Computed values

* ordered Ta0.5Nb0.5S2 (Cm, #8), nanosheet, 1 monolayer: PET-MAD-S 1.6 (machine-learned potential) (remark: doubtful: it includes the strain energy of another functional's geometry) ΔHf -1.2 eV atom⁻¹
* LiBeAs (P4/nmm): vdW-DF-C09 (remark: doubtful: the cell isn't fully relaxed) ΔHf -0.5 eV atom⁻¹
* GaSr2SbO6 (I4/m, #87): PBEsol ΔHf -2.3 eV atom⁻¹
* Co4SiGe3 (R3): SevenNet-l3i5+D3(BJ) (machine-learned potential) ΔHf -0.4 eV atom⁻¹
* alpha-PtTi: LDA (remark: doubtful: it includes the strain energy of another functional's geometry) ΔHf -0.9 eV atom⁻¹
* ScInO3 (R3c, #161): PBE (remark: doubtful: it includes the strain energy of another functional's geometry) ΔHf -2.5 eV atom⁻¹
* BN (Fmm2, #42), nanosheet, 1 monolayer: optB88-vdW ΔHf -1.4 eV atom⁻¹
* ordered Si0.75Ge0.25O2 (P3m1, #156): LDA (remark: doubtful: it includes the strain energy of another functional's geometry) ΔHf -2.8 eV atom⁻¹